amorphous In-Ga-Zn oxide (In:Ga:Zn = 1:1:2), Zn atom (bonded to 4 O; 2.97 Å from the defect) at an O vacancy (charge 0; the missing O was bonded to 2 In and 2 Zn; nearest metals Zn at 1.7 Å, In at 1.7 Å, In at 2.3 Å, Zn at 3.0 Å and Ga at 3.5 Å) / DFT-r2SCAN (remark: such values missed their lab check; a learned potential made the glass; the structure isn't a minimum in HSE06) / QCC C_Q for Zn-67: 36.6 MHz / quadrupolar asymmetry: 0.18
amorphous multicomponent oxide with In, Ga and Zn cations in a mole ratio of 2:1:1, Zn atom (bonded to 4 O; 3.11 Å from the defect) at an O vacancy holding one H (charge -1; as H on metal; the missing O was bonded to 1 In and 2 Ga; nearest metals Ga at 1.9 Å, In at 2.0 Å, Ga at 2.7 Å, Zn at 3.1 Å and Zn at 3.3 Å) / DFT-r2SCAN (remark: such values missed their lab check; a learned potential made the glass; it may ionize in a larger cell; metals trap two of the electrons, and in HSE06 such forms are almost never as stable as charge +1) / QCC C_Q for Zn-67: 28.3 MHz / quadrupolar asymmetry: 0.34
amorphous In-Zn-O with In:Zn = 1:2, Zn atom (bonded to 4 O; 3.15 Å from the defect) at interstitial H (charge -1; as H on metal; nearest metals In at 1.9 Å, In at 1.9 Å, In at 3.1 Å, Zn at 3.1 Å and Zn at 3.2 Å) / LAK on r2SCAN geometries (remark: such values missed their lab check; a learned potential made the glass; usually not the lowest form at this charge) / QCC C_Q for Zn-67: 17.1 MHz
amorphous In-Zn-O with In:Zn = 1:3, Zn atom (bonded to 4 O at 1.93 to 2.07 Å), no defects, quench #2 / r2SCAN with semicore states (remark: such values missed their lab check; a learned potential made the glass) / QCC C_Q for Zn-67: 22.4 MHz
amorphous InGaZnO4 (cooled at 270 K/ps), Zn atom (neighbours O at 1.98, 2.05, 2.09 and 2.33 Å; H at 1.74 Å; nearest metal In at 3.10 Å; 1.74 Å from the defect) at interstitial H (charge -1; as H on metal; nearest metals Zn at 1.7 Å, In at 2.0 Å, Zn at 2.1 Å, Ga at 2.7 Å and Ga at 3.4 Å) / HSE06 on r2SCAN geometries (remark: such values missed their lab check; a learned potential made the glass; usually not the lowest form at this charge; the sign means little, as η is near 1) / QCC C_Q for Zn-67: -20.8 MHz / quadrupolar asymmetry: 0.93
amorphous Ga-Zn-O with Ga:Zn = 5:1, Zn atom (bonded to 4 O; 3.14 Å from the defect) at an O vacancy holding two H (charge +2; as one H on metal and a hydroxyl; the missing O was bonded to 3 Ga; nearest metals Ga at 1.8 Å, Ga at 1.9 Å, Ga at 2.2 Å, Ga at 3.4 Å and Ga at 3.7 Å) / LAK on r2SCAN geometries (remark: such values missed their lab check; a learned potential made the glass) / QCC C_Q for Zn-67: 22.5 MHz
amorphous multicomponent oxide with In, Ga and Zn cations in a mole ratio of 5:1:3, Zn atom (bonded to 4 O at 1.92 to 2.18 Å), no defects, quench #2 / HSE06 on r2SCAN geometries (remark: such values missed their lab check; a learned potential made the glass) / QCC C_Q for Zn-67: 33.7 MHz
amorphous multicomponent oxide with In, Ga and Zn cations in a mole ratio of 5:1:6, Zn atom (bonded to 4 O at 1.94 to 2.12 Å), no defects, quench #4 / DFT-r2SCAN (remark: such values missed their lab check; a learned potential made the glass) / QCC C_Q for Zn-67: 25.8 MHz / quadrupolar asymmetry: 0.85
amorphous In-Ga-Zn oxide (In:Ga:Zn = 1:1:4), Zn atom (bonded to 4 O; 3.89 Å from the defect) at interstitial H (charge +1; as a hydroxyl; nearest metals Zn at 2.3 Å, Zn at 2.4 Å, Zn at 2.4 Å, In at 2.5 Å and Zn at 2.6 Å) / LAK on r2SCAN geometries (remark: such values missed their lab check; a learned potential made the glass; includes a lasting rearrangement of the glass) / QCC C_Q for Zn-67: -21.1 MHz
amorphous multicomponent oxide with In, Ga and Zn cations in a mole ratio of 1:3:6, Zn atom (neighbours O at 1.95, 1.96 and 1.97 Å; H at 1.64 Å; nearest metal Zn at 2.77 Å; 1.64 Å from the defect) at interstitial H (charge -1; as H on metal; nearest metals Zn at 1.6 Å, Zn at 1.7 Å, Ga at 2.3 Å, Zn at 2.9 Å and Zn at 3.0 Å) / DFT-r2SCAN (remark: such values missed their lab check; a learned potential made the glass; usually not the lowest form at this charge) / QCC C_Q for Zn-67: 19.1 MHz / quadrupolar asymmetry: 0.37
amorphous In-Ga-Zn oxide (In:Ga:Zn = 1:3:2), Zn atom (bonded to 4 O; 2.55 Å from the defect) at interstitial H (charge +1; as a hydroxyl; nearest metals Zn at 2.4 Å, Zn at 2.5 Å, In at 2.6 Å, Ga at 2.6 Å and In at 2.7 Å) / HSE06 on r2SCAN geometries (remark: such values missed their lab check; a learned potential made the glass) / QCC C_Q for Zn-67: -10.7 MHz
amorphous multicomponent oxide with In, Ga and Zn cations in a mole ratio of 2:1:3, Zn atom (bonded to 4 O and 1 H; to 4 O without the defect; 1.86 Å from the defect) at interstitial H (charge -1; as H on metal; nearest metals Zn at 1.6 Å, Zn at 1.9 Å, Zn at 2.8 Å, Zn at 3.0 Å and In at 3.1 Å) / LAK on r2SCAN geometries (remark: such values missed their lab check; a learned potential made the glass; the structure isn't a minimum in HSE06; usually not the lowest form at this charge) / QCC C_Q for Zn-67: -18.1 MHz
amorphous Ga-Zn oxide (Ga:Zn = 1:1), Zn atom (bonded to 4 O at 1.91 to 2.06 Å), defect-free, quenched sample 2 / LAK on r2SCAN geometries (remark: such values missed their lab check; a learned potential made the glass; the sign means little, as η is near 1) / QCC C_Q for Zn-67: -21.3 MHz
amorphous Ga-Zn oxide (Ga:Zn = 1:5), Zn atom (bonded to 4 O at 1.90 to 2.06 Å) (the lower in coupling of 2 such), defect-free, quenched sample 1 / HSE06 on r2SCAN geometries (remark: such values missed their lab check; a learned potential made the glass) / QCC C_Q for Zn-67: -26.4 MHz
amorphous In-Zn-O with In:Zn = 1:1, Zn atom (bonded to 4 O; 2.47 Å from the defect) at an O vacancy (charge +2; the missing O was bonded to 1 In and 3 Zn; nearest metals Zn at 2.3 Å, Zn at 2.3 Å, Zn at 2.5 Å, In at 2.5 Å and Zn at 3.0 Å) / HSE06 on r2SCAN geometries (remark: such values missed their lab check; a learned potential made the glass) / QCC C_Q for Zn-67: 45.4 MHz
amorphous Ga-Zn oxide (Ga:Zn = 1:2), Zn atom (bonded to 3 O and 1 H; to 4 O without the defect; 1.71 Å from the defect) at an O vacancy holding one H (charge +1; as H on metal; the missing O was bonded to 1 Ga and 3 Zn; nearest metals Ga at 1.8 Å, Zn at 1.9 Å, Zn at 2.4 Å, Zn at 3.0 Å and Zn at 3.2 Å) / DFT-r2SCAN (remark: such values missed their lab check; a learned potential made the glass) / QCC C_Q for Zn-67: -31.6 MHz / quadrupolar asymmetry: 0.58
amorphous multicomponent oxide with In, Ga and Zn cations in a mole ratio of 3:1:2, Zn atom (bonded to 4 O; 3.41 Å from the defect) at an O vacancy holding one H (charge +1; as H on metal; the missing O was bonded to 1 In and 3 Zn; nearest metals Zn at 2.0 Å, In at 2.1 Å, Zn at 2.4 Å, Zn at 2.5 Å and Zn at 3.4 Å) / LAK on r2SCAN geometries (remark: such values missed their lab check; a learned potential made the glass) / QCC C_Q for Zn-67: 26.6 MHz
amorphous In-Ga-Zn oxide (In:Ga:Zn = 2:1:2), Zn atom (neighbours O at 1.97, 2.03, 2.03 and 2.09 Å; nearest metal In at 2.90 Å; 2.15 Å from the defect) at an O vacancy (charge +2; the missing O was bonded to 1 Ga and 3 Zn; nearest metals Ga at 2.1 Å, Zn at 2.2 Å, Zn at 2.3 Å, Zn at 2.7 Å and Zn at 3.2 Å) / HSE06 on r2SCAN geometries (remark: such values missed their lab check; a learned potential made the glass; includes a lasting rearrangement of the glass) / QCC C_Q for Zn-67: -18.4 MHz / quadrupolar asymmetry: 0.78